Simulation summary

Within r²SCAN, the (001) facet of double perovskite Ca2NaIO6 (Ca termination above O, from the bulk band edges) is found to have an ionisation energy of 4.8 eV. The (20-1) facet of monoclinic Ba2CdB2O6 (C2/m) (O termination above B, from the bulk band edges) was studied in HSE, where its ionisation energy equals 6.4 eV. Within HSE, the (103) facet of tetragonal Bi2Ba4O (I4mm) (Bi termination above 2 Ba, from the bulk band edges) is found to have an ionisation energy of 4.3 eV. The (100) surface of C9H6CoN6O2 (C2/m) (ending in N over N, from the bulk band edges) was studied in HSE, where its ionisation energy equals 6.3 eV. Within r²SCAN, the (012) facet of monoclinic K2OHBr (P2_1/m) (KHBr termination above O, from the bulk band edges) is found to have an ionisation energy of 5.4 eV. The (11-1) facet of triclinic C12H8Hg2I4N6 (P-1) (I (out of HgNI) termination above Hg (out of HgNI), I, H (out of CH3), CH2 (out of CH3) and 2 C, from the bulk band edges) was studied in HSE, where its ionisation energy equals 6.4 eV. Within r²SCAN, the (10-10) facet of hexagonal RbMgCO3F (P-62m) (O termination above Rb, from the bulk band edges) is found to have an ionisation energy of 6.5 eV. Within HSE, the (100) facet of cubic PtErSb (F-43m) (ErSb termination above Pt, from the bulk band edges) (remark: 4f levels left out) is found to have an ionisation energy of 3.4 eV. The (100) facet of orthorhombic Sn2BaS4 (Pnma) (Ba termination above 2 S, from the bulk band edges) was studied in r²SCAN+rVV10, where its ionisation energy equals 4.3 eV. Within HSE, the (101) facet of monoclinic C2H3KS3 (P2_1/c) (H termination above H (out of CH), CH (out of KCHS), S, S, KS (out of KCHS), C (out of CH) and H, from the bulk band edges) is found to have an ionisation energy of 5.8 eV. Within HSE, the (010) facet of orthorhombic AlBiBa2S5 (Pnma) (Ba termination above S, from the bulk band edges) is found to have an ionisation energy of 4.5 eV. The (101) facet of orthorhombic CuLa3O2S3 (Pnma) (S termination above La and S, from the bulk band edges) was studied in r²SCAN, where its ionisation energy equals 4.5 eV. The (011) facet of orthorhombic K3AsS4 (Pnma) (half a layer of S termination above S, from the bulk band edges) was studied in HSE, where its ionisation energy equals 6.2 eV. The (11-22) surface of SrPdWO6 (P312) (ending in O over 2 O, from the bulk band edges) was studied in r²SCAN, where its ionisation energy equals 6.8 eV. Within HSE, the (110) facet of tetragonal TaMnBa2O6 (I4/mmm) (Ba2O2 termination above MnTaO4, from the bulk band edges) is found to have an ionisation energy of 3.5 eV. The (001) facet of orthorhombic ZrDy2S5 (Pnma) (S termination above 3 S, from the bulk band edges) was studied in r²SCAN (remark: 4f levels left out), where its ionisation energy equals 6.3 eV.